face-centred cubic iridium (100) surface carrying one oxygen adatom per surface cell, 118 Å² surface cell by r²SCAN => mean Ir-O bond length between added atoms and the substrate 1.91 Å